We ran HISS on the arsenic vacancy (V_As) close to the interface of indium-terminated InAs(001) with Al$_2$O$_3$ (InAs side of interface 1 (upper cation-terminated (001) face, against Al$_2$O$_3$), 5.1 Å deep, coordinated by 4 In) (remark: one site in one model; shallow levels aren't counted) and found that its charge state stable throughout the band gap of InAs is 1 e.